- half-Heusler hafnium nickel tin, ε_biax = +1.2% in the (001) plane: PET-OMAD-S (machine-learned potential) strain energy per atom 4.288 meV atom⁻¹, average in-plane stress (σ_xx + σ_yy)/2 (tensile > 0) 3.052 GPa
- rock-salt NaCl (space group Fm-3m), at 2 GPa: revPBE calculated VBM–CBM gap 5.74 eV [measured: NaCl (NaCl structure, Fm-3m) at ambient pressure: band gap 8.6 eV]